DFT results

[r2SCAN+rVV10 with HSE06 band edges] Pm-3m ThTe(111) on R-3m NiCl2(0001) (remark: this method failed a lab check: a barrier's change between two metals on one substrate): φ_Bn = 1.18 eV, φ_Bp = 3.05 eV